Calculated properties

ordered Hf0.25Zr0.25Ti0.5O2 (space group Pm, no. 6) by PBE+U (remark: doubtful: it includes the strain energy of another functional's geometry) => ZrTiO4–HfTiO4 mixing energy (P21/m endmembers as reference) 0.277 meV atom⁻¹